GeSb<sub>2</sub>Se<sub>4</sub> in R3m, isolated sheet, 1L / HSE (remark: doubtful) / valence band maximum below the vacuum level 5.0 eV